When CeLi$_2$Cs$_3$Br$_8$ [P$\bar{3}$m1] is calculated with r2SCAN+U, the magnetic moment is 0.07 μB/atom.